Simulation summary

Compound & Space group & Method & Remark & Energy of mixing from PbF3 and PbCl3 in the Fm-3m structure [meV/atom] \\
\hline
Pb2Cl5F & I4mm & vdW-DF3-opt2 & doubtful: it includes the strain energy of another functional's geometry & -13.40 \\